DFT results

Crystal	Case	Method	Remark	Result
CHNC/Ru(0001) adsorption system	-	optB88-vdW//rev-vdW-DF2	the same calculation in rev-vdW-DF2 missed its lab check	formation energy (against CH4(g), NH3(g) and H2(g)) 3.09 eV
SiH₃SiH₂ adsorbed on Mo(110) with a precoverage of 4.5 N(CH₃)₂ nm⁻²	1.12 nm² of surface per periodic cell	RPBE//rev-vdW-DF2	the same calculation in rev-vdW-DF2 missed its lab check on clean surfaces; the layer rearranges into a higher form than its reference, and a lower one may exist; an adsorbed state may be short-lived	formation energy (against SiH4(g) and H2(g)) -0.13 eV; change in adsorption energy from the clean surface (positive if weaker) 1.47 eV
substitutional N at the O site in amorphous InGaZnO₄	O site originally coordinated by two Ga (1.89, 1.89 Å) and one In (2.20 Å), Fermi level at the CBM, referenced to ½N₂ and ½O₂	DD-PBE0	a learned potential made the glass; not checked against measurements, and a related check on crystals missed; one site in one model	formation energy (charge +1) 5.60 eV; formation energy (charge -1) 3.46 eV
CHCO adsorbed on Rh(111) precovered with 6.0 O per nm²	1.01 nm² cell	r2SCAN+rVV10//rev-vdW-DF2	the same calculation in rev-vdW-DF2 missed its lab check on clean surfaces; the slab's lower magnetic state isn't used	formation energy (against CH4(g), H2O(g) and H2(g)) 3.24 eV; change in adsorption energy from the clean surface (positive if weaker) 0.53 eV
CF₂/Ir(111) adsorption system	-	RPBE//rev-vdW-DF2	the same calculation in rev-vdW-DF2 missed its lab check	formation energy (against HF(g), CH4(g) and H2(g)) 2.62 eV
Al(CH3)Cp adsorbed on Al/Ir-terminated IrAl(110)	-	r2SCAN+rVV10//rev-vdW-DF2	the same calculation in rev-vdW-DF2 missed its lab check	formation energy (against Al(s), CH4(g) and H2(g)) 3.60 eV